Calculated properties

Task: estimate the hybrid DFT (HSE06) result for As2Sb2TeSe2 in Pm (remark: doubtful: it includes the strain energy of another functional's geometry).
Answer: energy of mixing from As2Sb2Te3 and As2Sb2Se3 in the R-3m structure 12.39 meV/atom